BaCuGaP2 [I-4m2], (100) surface, 4.0 Å film; DFT-PBE; computed band-gap energy 0.47 eV
Pb2TiSnO6 [R3m]; MACE-MPA-0 (machine-learned potential); formation enthalpy -1.99 eV atom⁻¹
TiNbO4 [Cmmm], (010) surface, 3.4 Å film; SevenNet-l3i5 (machine-learned potential); specific surface energy 0.88 J m-2
ordered PtSe1.5Te0.5 [P3m1], I_Se center (site 2 of 3), 16.7% I; r2SCAN+rVV10; density of states N(E) averaged over approximately E_F ± 0.4 eV 0.368 states/eV per atom
GeSi2 [Imma]; DFT-PBE; computed band-gap energy 0.49 eV
ordered Hf0.8Zr0.2Se2 [C2/m], free-standing 2D crystal, 1 layer; HSE06@PBE; computed direct gap E_g,dir 1.487 eV
TaNb3 [Fm-3m]; DFT-PBE; density of states N(E) averaged over approximately E_F ± 0.2 eV 1.446 states/eV per atom; Fermi velocity averaged over the Fermi surface 5.260 10⁵ m/s
(010)-oriented Cu3AlIn2O6 surface [C2/m], 9.5 Å film; DFT-PBEsol; ionization energy 4.21 eV
ZrSnS4 [P-3m1]; PBE+D3(BJ); computed largest energy gap near the Fermi level 0.742 eV; computed E_gap (HOMO-LUMO) 0.742 eV
Ru, film, in (10-10) orientation,, about 12 Å thick, with Ir for the outermost Ru; AM05; work function 5.31 eV
LuScPCl [R3m], (11-20) surface, 7.6 Å film; WC; density of states N(E) averaged over approximately E_F ± 0.2 eV 0.551 states/eV per atom
ordered Hf0.5Zr0.5SSe [P-3m1], V_S^0 center, 24-atom cell; r2SCAN+D3(BJ); average nearest-neighbor outward relaxation at the defect site 0.082 Å; maximum host-atom displacement 0.082 Å
4H-SnS2 [P6_3mc], free-standing 2D crystal, 3 layers; DFT (LDA) (remark: doubtful); E_vac − E_CBM 5.87 eV [experiment: SnS2 (P-3m1): electron affinity 4.16 eV (single crystal, 300 K, slight surface contamination, possible band bending, XPS and IPES)]
ordered InSe0.5S0.5 [R3m]; PET-OMAD-S+D3(BJ) (machine-learned potential); formation enthalpy -0.50 eV atom⁻¹
(010)-oriented ZrTaMo surface [Cmmm], 13.9 Å film; WC (remark: doubtful: it includes the strain energy of another functional's geometry); specific surface energy 1.95 J m-2
InGaS2 [Pmn21], (100) surface, 7.5 Å film; WC (remark: doubtful: it includes the strain energy of another functional's geometry); specific surface energy 0.60 J m-2
NbW2CN2 [P-6m2], O substituting for N, 1 in 8; DFT-PBEsol; substitution energy 0.06 eV
(11-20)-oriented BaAgBi surface [P6_3/mmc], 4.9 Å film; DFT-PBE; computed band-gap energy 0.85 eV
HfSnO4 [Cmmm], neutral Hf vacancy, 24-atom cell; DFT-PBEsol; average nearest-neighbor outward relaxation at the defect site 0.145 Å; maximum host-atom displacement 0.169 Å
(110)-oriented SnP surface [I4mm], 5.4 Å film; DFT (LDA) (remark: doubtful: it includes the strain energy of another functional's geometry); specific surface energy 0.57 J m-2
(110)-oriented CdTe surface, 9.4 Å film; revPBE+D3(BJ) (remark: doubtful: it includes the strain energy of another functional's geometry); specific surface energy 0.41 J m-2
Sb2S3 [R-3m], free-standing 2D crystal, 1 layer; DFT-HSE06; computed direct gap E_g,dir 1.384 eV [experiment: bulk Sb2S3 (Pnma): smallest direct gap 1.72 eV (single crystal, optical absorption)]
Ru4AlGe3 [Im-3m]; DFT-PBEsol (remark: doubtful: it includes the strain energy of another functional's geometry); mixing energy relative to RuGe and RuAl in the Pm-3m structure -26.22 meV per atom
(11-20)-oriented CdSnPAs surface [R3m], 6.4 Å film; DFT (LDA) (remark: doubtful); density of states N(E) averaged over approximately E_F ± 0.2 eV 0.250 states/eV per atom